With r²SCAN, we obtain for Ta2Si (I4/mcm) (r2SCAN structure) a ρ₀λ product along a (constant mean free path approximation) of 18.1 ×10⁻¹⁶ Ω m², a ρ₀λ product along c (constant mean free path approximation) of 14.3 ×10⁻¹⁶ Ω m² and a ρ0λ from the directionally averaged conductivity in the constant-mean-free-path approximation of 16.6 ×10⁻¹⁶ Ω m².

Calculations on LaAg2 (Imma) (r²SCAN geometry, a < b < c setting) with r2SCAN + SOC yield a ρ₀λ product along a (constant mean free path approximation) of 12.9 ×10⁻¹⁶ Ω m², a ρλ along the b axis at constant λ of 18.0 ×10⁻¹⁶ Ω m², a ρ₀λ product along c (constant mean free path approximation) of 15.3 ×10⁻¹⁶ Ω m² and a ρ0λ from the directionally averaged conductivity in the constant-mean-free-path approximation of 15.1 ×10⁻¹⁶ Ω m².

Calculations on L12 NbZn3 with r²SCAN (remark: not checked against measurements) yield a ρ₀λ product (constant mean free path approximation) of 15.0 ×10⁻¹⁶ Ω m².

With GGA-PBEsol, we obtain for Pd5Al3 (Pbam) (r2SCAN-optimized geometry with lattice parameters c < a < b) a ρ₀λ product along a (constant mean free path approximation) of 20.3 ×10⁻¹⁶ Ω m², a ρλ along the b axis at constant λ of 17.9 ×10⁻¹⁶ Ω m², a ρ₀λ product along c (constant mean free path approximation) of 15.2 ×10⁻¹⁶ Ω m² and a ρ0λ from the directionally averaged conductivity in the constant-mean-free-path approximation of 17.6 ×10⁻¹⁶ Ω m².

Calculations on klockmannite copper(II) selenide (P63/mmc) (r²SCAN geometry) with r2SCAN + SOC yield a ρ₀λ product along a (constant mean free path approximation) of 17.6 ×10⁻¹⁶ Ω m², a ρ₀λ product along c (constant mean free path approximation) of 121 ×10⁻¹⁶ Ω m² and a ρ0λ from the directionally averaged conductivity in the constant-mean-free-path approximation of 24.7 ×10⁻¹⁶ Ω m².

Calculations on Ta5As4 (I4/m) (r²SCAN geometry) with r²SCAN yield a ρ₀λ product along a (constant mean free path approximation) of 42.3 ×10⁻¹⁶ Ω m², a ρ₀λ product along c (constant mean free path approximation) of 19.6 ×10⁻¹⁶ Ω m² and a ρ0λ from the directionally averaged conductivity in the constant-mean-free-path approximation of 30.5 ×10⁻¹⁶ Ω m².

With r2SCAN + SOC, we obtain for Li2AuSn2 (I41/amd) (r2SCAN structure) a ρ₀λ product along a (constant mean free path approximation) of 18.6 ×10⁻¹⁶ Ω m², a ρ₀λ product along c (constant mean free path approximation) of 25.9 ×10⁻¹⁶ Ω m² and a ρ0λ from the directionally averaged conductivity in the constant-mean-free-path approximation of 20.5 ×10⁻¹⁶ Ω m².

With HSE, we obtain for Y3Ge5 (Fdd2) (r²SCAN geometry, a < c < b setting) a ρ₀λ product along a (constant mean free path approximation) of 33.7 ×10⁻¹⁶ Ω m², a ρλ along the b axis at constant λ of 19.5 ×10⁻¹⁶ Ω m², a ρ₀λ product along c (constant mean free path approximation) of 58.2 ×10⁻¹⁶ Ω m² and a ρ0λ from the directionally averaged conductivity in the constant-mean-free-path approximation of 30.5 ×10⁻¹⁶ Ω m².

Calculations on Rh3Te8 (R-3) (r²SCAN geometry) with LAK (remark: without dispersion, so weakly bound layers or chains may lie too far apart) yield a ρ₀λ product along a (constant mean free path approximation) of 30.0 ×10⁻¹⁶ Ω m², a ρ₀λ product along c (constant mean free path approximation) of 101 ×10⁻¹⁶ Ω m² and a ρ0λ from the directionally averaged conductivity in the constant-mean-free-path approximation of 39.2 ×10⁻¹⁶ Ω m².

Calculations on Hg (P6/mmm) (r2SCAN structure) with r²SCAN (remark: the lattice has imaginary phonons at 295 K in one or more functionals) yield a ρ₀λ product along a (constant mean free path approximation) of 27.7 ×10⁻¹⁶ Ω m², a ρ₀λ product along c (constant mean free path approximation) of 40.1 ×10⁻¹⁶ Ω m² and a ρ0λ from the directionally averaged conductivity in the constant-mean-free-path approximation of 30.9 ×10⁻¹⁶ Ω m².

With HSE, we obtain for ThCr2Si2-type BaRu2As2 (r²SCAN geometry) a ρ₀λ product along a (constant mean free path approximation) of 28.5 ×10⁻¹⁶ Ω m², a ρ₀λ product along c (constant mean free path approximation) of 35.8 ×10⁻¹⁶ Ω m² and a ρ0λ from the directionally averaged conductivity in the constant-mean-free-path approximation of 30.6 ×10⁻¹⁶ Ω m².

Calculations on LuIrSi (Pnma) (relaxed using the r2SCAN functional, b the shortest axis and c the longest) with HSE yield a ρ₀λ product along a (constant mean free path approximation) of 79.3 ×10⁻¹⁶ Ω m², a ρλ along the b axis at constant λ of 37.9 ×10⁻¹⁶ Ω m², a ρ₀λ product along c (constant mean free path approximation) of 40.1 ×10⁻¹⁶ Ω m² and a ρ0λ from the directionally averaged conductivity in the constant-mean-free-path approximation of 46.9 ×10⁻¹⁶ Ω m².

With r²SCAN, we obtain for SrAu5 (P6/mmm) (remark: not checked against measurements) a ρ₀λ product along a (constant mean free path approximation) of 17.2 ×10⁻¹⁶ Ω m², a ρ₀λ product along c (constant mean free path approximation) of 8.64 ×10⁻¹⁶ Ω m² and an orientation-averaged ρ₀λ figure of merit in the constant-mean-free-path approximation of 12.9 ×10⁻¹⁶ Ω m².

Calculations on BaIrGe3 (I4mm) (r²SCAN geometry) with r2SCAN + SOC yield a ρ₀λ product along a (constant mean free path approximation) of 25.6 ×10⁻¹⁶ Ω m², a ρ₀λ product along c (constant mean free path approximation) of 15.6 ×10⁻¹⁶ Ω m² and a ρ0λ from the directionally averaged conductivity in the constant-mean-free-path approximation of 21.0 ×10⁻¹⁶ Ω m².

With HSE, we obtain for LuPtAs (P63/mmc) (r2SCAN structure) a ρ₀λ product along a (constant mean free path approximation) of 45.1 ×10⁻¹⁶ Ω m², a ρ₀λ product along c (constant mean free path approximation) of 17.4 ×10⁻¹⁶ Ω m² and a ρ0λ from the directionally averaged conductivity in the constant-mean-free-path approximation of 29.4 ×10⁻¹⁶ Ω m².

Calculations on ZrTi2H4 (Fd-3m) (r2SCAN structure) with r²SCAN (remark: its Fermi surface is small, so slight doping could change this greatly) yield a ρ₀λ product (constant mean free path approximation) of 249 ×10⁻¹⁶ Ω m².

Calculations on orthorhombic Ni3Sb (r²SCAN geometry, a < c < b setting) with HSE yield a ρ₀λ product along a (constant mean free path approximation) of 6.72 ×10⁻¹⁶ Ω m², a ρλ along the b axis at constant λ of 11.4 ×10⁻¹⁶ Ω m², a ρ₀λ product along c (constant mean free path approximation) of 8.51 ×10⁻¹⁶ Ω m² and a ρ0λ from the directionally averaged conductivity in the constant-mean-free-path approximation of 8.47 ×10⁻¹⁶ Ω m².

With r2SCAN + SOC, we obtain for LaOs4As12 (Im-3) (r²SCAN geometry) a ρ₀λ product (constant mean free path approximation) of 35.6 ×10⁻¹⁶ Ω m².

Calculations on Hf6CoBi2 (P-62m) (r²SCAN geometry) with r²SCAN yield a ρ₀λ product along a (constant mean free path approximation) of 65.4 ×10⁻¹⁶ Ω m², a ρ₀λ product along c (constant mean free path approximation) of 7.52 ×10⁻¹⁶ Ω m² and a ρ0λ from the directionally averaged conductivity in the constant-mean-free-path approximation of 18.3 ×10⁻¹⁶ Ω m².

With GGA-PBEsol, we obtain for ε-Cu3Sn (Pmmn) (with b the longer of the a and b axes) (remark: not checked against measurements) a ρ₀λ product along a (constant mean free path approximation) of 9.37 ×10⁻¹⁶ Ω m², a ρλ along the b axis at constant λ of 9.31 ×10⁻¹⁶ Ω m², a ρ₀λ product along c (constant mean free path approximation) of 10.2 ×10⁻¹⁶ Ω m² and an orientation-averaged ρ₀λ figure of merit in the constant-mean-free-path approximation of 9.60 ×10⁻¹⁶ Ω m².

Calculations on shandite-type Rh3Tl2S2 (r²SCAN geometry) with r²SCAN yield a ρ₀λ product along a (constant mean free path approximation) of 20.3 ×10⁻¹⁶ Ω m², a ρ₀λ product along c (constant mean free path approximation) of 17.5 ×10⁻¹⁶ Ω m² and a ρ0λ from the directionally averaged conductivity in the constant-mean-free-path approximation of 19.3 ×10⁻¹⁶ Ω m².

With RPBE, we obtain for Ni3Sn-type MoRh3 (remark: not checked against measurements) a ρ₀λ product along a (constant mean free path approximation) of 9.97 ×10⁻¹⁶ Ω m², a ρ₀λ product along c (constant mean free path approximation) of 8.02 ×10⁻¹⁶ Ω m² and an orientation-averaged ρ₀λ figure of merit in the constant-mean-free-path approximation of 9.22 ×10⁻¹⁶ Ω m².

Calculations on PdAl (P213) with GGA-PBEsol (remark: not checked against measurements) yield a ρ₀λ product (constant mean free path approximation) of 18.8 ×10⁻¹⁶ Ω m².

With GGA-PBEsol, we obtain for HfMoSi (Pnma) (relaxed using the r2SCAN functional, b the shortest axis and c the longest) a ρ₀λ product along a (constant mean free path approximation) of 18.8 ×10⁻¹⁶ Ω m², a ρλ along the b axis at constant λ of 22.5 ×10⁻¹⁶ Ω m², a ρ₀λ product along c (constant mean free path approximation) of 20.5 ×10⁻¹⁶ Ω m² and a ρ0λ from the directionally averaged conductivity in the constant-mean-free-path approximation of 20.5 ×10⁻¹⁶ Ω m².

Calculations on SrCo2Al9 (P6/mmm) (r²SCAN geometry) with LAK yield a ρ₀λ product along a (constant mean free path approximation) of 43.9 ×10⁻¹⁶ Ω m², a ρ₀λ product along c (constant mean free path approximation) of 23.6 ×10⁻¹⁶ Ω m² and a ρ0λ from the directionally averaged conductivity in the constant-mean-free-path approximation of 34.1 ×10⁻¹⁶ Ω m².

Calculations on BaPdSb2 (Cmcm) (r²SCAN geometry, a < c < b setting) with GGA-PBEsol (remark: without dispersion, so weakly bound layers or chains may lie too far apart) yield a ρ₀λ product along a (constant mean free path approximation) of 26.3 ×10⁻¹⁶ Ω m², a ρλ along the b axis at constant λ of 64.6 ×10⁻¹⁶ Ω m², a ρ₀λ product along c (constant mean free path approximation) of 19.6 ×10⁻¹⁶ Ω m² and a ρ0λ from the directionally averaged conductivity in the constant-mean-free-path approximation of 28.7 ×10⁻¹⁶ Ω m².

Calculations on LuTl3 (Pm-3m) (r2SCAN structure) with r2SCAN + SOC yield a ρ₀λ product (constant mean free path approximation) of 12.3 ×10⁻¹⁶ Ω m².

Calculations on Heusler LuCu2In (Fm-3m) (r2SCAN structure) with LAK yield a ρ₀λ product (constant mean free path approximation) of 14.2 ×10⁻¹⁶ Ω m².

Calculations on HfBi2 (Pnnm) (r2SCAN-optimized geometry with lattice parameters c < a < b) with r2SCAN + SOC (remark: without dispersion, so weakly bound layers or chains may lie too far apart) yield a ρ₀λ product along a (constant mean free path approximation) of 151 ×10⁻¹⁶ Ω m², a ρλ along the b axis at constant λ of 70.1 ×10⁻¹⁶ Ω m², a ρ₀λ product along c (constant mean free path approximation) of 71.9 ×10⁻¹⁶ Ω m² and a ρ0λ from the directionally averaged conductivity in the constant-mean-free-path approximation of 86.3 ×10⁻¹⁶ Ω m².

Calculations on L12 lanthanum tristannide with r2SCAN + SOC (remark: not checked against measurements; the lattice has imaginary phonons at 295 K in one or more functionals) yield a ρ₀λ product (constant mean free path approximation) of 10.3 ×10⁻¹⁶ Ω m².

Calculations on TaNi2Te3 (P21/m) (relaxed using the r2SCAN functional, b the shortest axis and c the longest) with LAK (remark: without dispersion, so weakly bound layers or chains may lie too far apart) yield a ρ0λ from the directionally averaged conductivity in the constant-mean-free-path approximation of 45.0 ×10⁻¹⁶ Ω m².

With LAK, we obtain for D022 vanadium trialuminide (Al3Ti-type structure) (remark: not checked against measurements) a ρ₀λ product along a (constant mean free path approximation) of 121 ×10⁻¹⁶ Ω m², a ρ₀λ product along c (constant mean free path approximation) of 65.3 ×10⁻¹⁶ Ω m² and an orientation-averaged ρ₀λ figure of merit in the constant-mean-free-path approximation of 94.1 ×10⁻¹⁶ Ω m².